Within r2SCAN+rVV10, orthorhombic CsTb2Ag3Se5 (space group Cmcm) (remark: 4f levels left out) is found to have a distance to the convex hull of 0.0 meV per atom and a mass per unit volume of 6.78 g/cm^3.
triclinic Mn2CrV3(PO4)6 (space group P1) was studied in r2SCAN+U, where its average Mn Bader charge equals 1.63 e, its average Cr Bader charge equals 2.02 e, its average V Bader charge equals 2.24 e, its average P Bader charge equals 3.90 e and its average O Bader charge equals -1.48 e.
orthorhombic Mg2Ga5Al (space group Pbam) was studied in DFT-r2SCAN, where its ρλ along the worst axis equals 10.2 ×10⁻¹⁶ Ω m².
hexagonal CsMgBr3 (cesium magnesium bromide) (space group P63/mmc) was studied in r2SCAN+rVV10, where its slope of Eg versus pressure equals 143 meV/GPa, its theoretical volume deformation potential of the band gap aV equals -2.61 eV, its theoretical dE_g^dir/d ln V equals -2.61 eV and its hydrostatic bulk modulus equals 18.2 GPa.
Within DFT-r2SCAN, CaRh2Ga2 (space group P4/nmm) is found to have an ε2 at 3 eV excluding the intraband (Drude) term of 8.4 and an ε2 at 5 eV excluding the intraband (Drude) term of 4.1.
cubic Fr2KLaI6 (space group Fm-3m) was studied in r2SCAN+rVV10, where its density of states effective mass for electrons equals 23 m₀, its effective conduction band density of states (300 K) equals 2.7e+21 cm^-3, its energy separation to the next conduction band equals 0.04 eV, its hole effective mass mp* equals 1.7 m₀, its valence-band density-of-states effective mass equals 6.5 m₀ and its hole effective density of states (Nv) at room temperature equals 4.2e+20 cm^-3.
monoclinic SbP4O12 (space group C2/c) was studied in r2SCAN shifted to the HSE06 gap, where its theoretical absorption onset relative to the band gap equals 0.02 eV, its lowest photon energy with direct absorption coefficient α_dir ≥ 10 μm⁻¹ equals 1.31 eV, its linear absorption coefficient (direct transitions, 589 nm) equals 0.00 per μm and its ideal PCE at 0.5 μm absorber thickness (direct transitions only) equals 7.4 %.
monoclinic CoHfF6 (space group C2/m) was studied in r2SCAN+U+rVV10, where its cell volume per atom equals 13.0 Å³/atom.
trigonal La2Rh3PtIn2 (space group P3m1) was studied in DFT-r2SCAN, where its average La Bader charge equals 1.51 e, its average Rh Bader charge equals -0.86 e, its average Pt Bader charge equals -1.19 e and its average In Bader charge equals 0.37 e.
Within DFT-r2SCAN, Ta3Co4B7 (space group Cmcm) is found to have a plasma energy ħω_p of 2.27 eV, a square root of the mean-square Fermi velocity of 2.31 ×10⁵ m/s, a resistivity–mean free path product (ρλ) of 24.0 ×10⁻¹⁶ Ω m², a minimum unscreened plasma frequency of 2.01 eV, a maximum Drude plasma frequency of 2.71 eV and a ρ0λ along the best axis of 17.7 ×10⁻¹⁶ Ω m².
Within DFT-r2SCAN, Cu3CrS4 (space group P-43m) is found to have a d ln μ/d ln V of the magnetic moment μ of 0.47 and a hydrostatic bulk modulus of 45.3 GPa.
Within DFT-r2SCAN, orthorhombic Mg3Pd3Zn2 (space group Immm) is found to have a volume-normalised absorption cross-section of a small spherical particle in water over 400–700 nm of 25 μm²/μm³ and a volume-normalised absorption cross-section of a small spherical particle in water over 700–1350 nm of 2.7 μm²/μm³.